Simulation summary

We ran LDA on rhombohedral PbCdSe$_{2}$ (No. 166) (remark: without LO-TO splitting) and found that its highest optical phonon frequency at Γ is 160 cm-1.

When monoclinic Hf$_{2}$SiGe$_{3}$N$_{8}$ (No. 8) is calculated with AM05, the mean atomic volume is 11 Å^3/atom.